DFT results

bare a-InGaZnO4, C atom (bonded to 3 H and N; C-N 1.48 Å) of intact adsorbed (3-dimethylaminopropyl)dimethylindium, adsorbed at an areal density of 0.86/nm²
functional: HSE06 ΔSCF on r2SCAN+rVV10 geometries
remark: its lab check passed, but had no case like this; one small patch, and a learned potential made the glass; partly dissociated, with a bond stretched by over 18%; at best metastable, as a reacted form is lower
carbon 1s ionisation energy referred to the adsorbate-free surface's vacuum level after calibration against a single measured line: 292.50 eV